Task: estimate the r2SCAN+rVV10 result for Zr2N2Te (space group P63/mmc).
Answer: ρ 6.76 g/cm³, E_hull (compound itself excluded from the hull) -67 meV per atom, cohesive energy (E_coh) 6.52 eV atom⁻¹ and N(EF) 0.09 per eV per atom

Q: What does r2SCAN meta-GGA give for barium nitride (space group R-3c)?
A: The ρ is 5.52 g/cm³ and the cohesive energy (E_coh) is 3.64 eV atom⁻¹.
When Ba3N2 (phase not stated) is measured, the density is 4.78 g/cm³ (298 K).

Q: What does r2SCAN meta-GGA give for CuMnFeO3 (space group P21/m)?
A: The ρ is 5.47 g/cm³, the E_hull (compound itself excluded from the hull) is 111 meV per atom and the cohesive energy (E_coh) is 4.84 eV atom⁻¹.

Task: estimate the r2SCAN meta-GGA result for terbium iron germanide (TbFe2Ge2) (space group I4/mmm).
Answer: ρ 8.26 g/cm³, E_hull (compound itself excluded from the hull) -29 meV per atom and N(EF) 0.32 per eV per atom

Q: What does r2SCAN meta-GGA give for Sr3AuPO2 (space group Cmme)?
A: The ρ is 5.72 g/cm³, the E_hull (compound itself excluded from the hull) is 223 meV per atom and the cohesive energy (E_coh) is 4.48 eV atom⁻¹.

Q: What does r2SCAN meta-GGA give for CuGa2Si2 (space group Cmcm)?
A: The ρ is 4.83 g/cm³, the E_hull (compound itself excluded from the hull) is 39 meV per atom, the cohesive energy (E_coh) is 3.80 eV atom⁻¹ and the N(EF) is 0.20 per eV per atom.

Task: estimate the r2SCAN meta-GGA result for CaTaWC (space group P63mc).
Answer: ρ 10.13 g/cm³, E_hull (compound itself excluded from the hull) 554 meV per atom, cohesive energy (E_coh) 6.20 eV atom⁻¹ and N(EF) 0.46 per eV per atom

Q: What does r2SCAN meta-GGA give for LiTmTa5 intermetallic (space group P4/nmm)?
A: The ρ is 12.80 g/cm³, the E_hull (compound itself excluded from the hull) is 52 meV per atom and the N(EF) is 1.12 per eV per atom.

Q: What does r2SCAN meta-GGA give for yttrium silicide (Y5Si2) (space group C2/m)?
A: The ρ is 3.85 g/cm³, the E_hull (compound itself excluded from the hull) is 281 meV per atom, the cohesive energy (E_coh) is 4.59 eV atom⁻¹ and the N(EF) is 0.70 per eV per atom.

Task: estimate the r2SCAN meta-GGA result for AlSeF7 (space group P3).
Answer: ρ 2.79 g/cm³, E_hull (compound itself excluded from the hull) 94 meV per atom and cohesive energy (E_coh) 3.99 eV atom⁻¹

Task: estimate the r2SCAN meta-GGA result for zinc hafnium molybdenum oxide (ZnHfMoO6) (space group P2/c).
Answer: ρ 7.06 g/cm³, E_hull (compound itself excluded from the hull) 28 meV per atom and cohesive energy (E_coh) 5.95 eV atom⁻¹

Task: estimate the r2SCAN meta-GGA result for aluminum zirconium molybdenum sulfide (AlZrMoS5) (space group Cm).
Answer: ρ 3.83 g/cm³, E_hull (compound itself excluded from the hull) 39 meV per atom and cohesive energy (E_coh) 5.02 eV atom⁻¹

Q: What does r2SCAN+rVV10 give for YBi2SbTe6 (space group P21/m)?
A: The ρ is 6.67 g/cm³, the E_hull (compound itself excluded from the hull) is 14 meV per atom and the cohesive energy (E_coh) is 3.30 eV atom⁻¹.

Q: What does GGA-PBEsol give for CoPd5ZnS2 (space group I-4m2)?
A: The ρ is 9.12 g/cm³, the E_hull (compound itself excluded from the hull) is 67 meV per atom and the N(EF) is 0.66 per eV per atom.

Q: What does r2SCAN+U give for Li2LaCu3Ru2O12 (space group Pn-3)?
A: The ρ is 6.00 g/cm³, the E_hull (compound itself excluded from the hull) is 16 meV per atom and the N(EF) is 0.14 per eV per atom.

Task: estimate the r2SCAN meta-GGA result for scheelite-type YAsO4 (space group I41/a).
Answer: ρ 5.41 g/cm³, E_hull (compound itself excluded from the hull) 7 meV per atom and cohesive energy (E_coh) 5.67 eV atom⁻¹
In the lab, YAsO4 (chernovite, I41/amd) shows a density of 4.87 g/cm³.

Q: What does r2SCAN meta-GGA give for thallium titanium telluride (TlTiTe2) (space group P-3m1)?
A: The ρ is 7.18 g/cm³, the E_hull (compound itself excluded from the hull) is 11 meV per atom, the cohesive energy (E_coh) is 3.49 eV atom⁻¹ and the N(EF) is 0.30 per eV per atom.

Q: What does r2SCAN meta-GGA give for Ba2MoSnAs4 (space group P-1)?
A: The ρ is 5.33 g/cm³, the cohesive energy (E_coh) is 3.77 eV atom⁻¹ and the N(EF) is 0.236 per eV per atom.

Task: estimate the r2SCAN meta-GGA result for AcNbO4 (space group I41/a).
Answer: ρ 6.94 g/cm³, E_hull (compound itself excluded from the hull) -105 meV per atom and cohesive energy (E_coh) 6.98 eV atom⁻¹

Task: estimate the HSE06+D3 result for Ga3CrTe6 (space group P-31m).
Answer: ρ 6.00 g/cm³

Task: estimate the r2SCAN meta-GGA result for RbNaCoMnSe3 (space group P-1).
Answer: ρ 4.08 g/cm³, E_hull (compound itself excluded from the hull) 37 meV per atom and cohesive energy (E_coh) 3.44 eV atom⁻¹

Q: What does r2SCAN meta-GGA give for Cs2SrSnI6 (space group P21/m)?
A: The ρ is 4.37 g/cm³, the E_hull (compound itself excluded from the hull) is 1 meV per atom and the cohesive energy (E_coh) is 2.89 eV atom⁻¹.

Q: What does r2SCAN+rVV10 give for CuSeS3 (space group P1)?
A: The ρ is 3.67 g/cm³, the E_hull (compound itself excluded from the hull) is 44 meV per atom, the cohesive energy (E_coh) is 3.30 eV atom⁻¹ and the N(EF) is 0.26 per eV per atom.

Task: estimate the r2SCAN+rVV10 result for Zn2TiTe4 (space group Cm).
Answer: ρ 5.91 g/cm³, E_hull (compound itself excluded from the hull) 37 meV per atom, cohesive energy (E_coh) 3.24 eV atom⁻¹ and N(EF) 0.17 per eV per atom